When 64.2ZrO2–30.5SiO2–5.3Y2O3 glass (mol%) is calculated with r2SCAN+rVV10 (remark: a learned potential made the glass; this method failed its lab check; its conductivities tend to be low), the Allen-Feldman thermal conductivity at 300 K is 0.853 W/(m K) and the thermal diffusivity at 300 K is 0.376 mm²/s.
We ran r2SCAN+rVV10 on amorphous Hf54Zr33Al13 oxide (remark: a learned potential made the glass; this method failed its lab check; its conductivities tend to be low) and found that its Allen-Feldman thermal conductivity at 300 K is 0.893 W/(m K) and its thermal diffusivity at 300 K is 0.349 mm²/s.